{"formula": "TiAlCl6", "sg": "R-3, rhombohedral", "xc": "MACE-MPA-0 (machine-learned potential)", "bulk modulus [GPa]": 29}
{"formula": "YSc2N3", "sg": "P21/m", "xc": "GGA-PBEsol", "bulk modulus [GPa]": 193}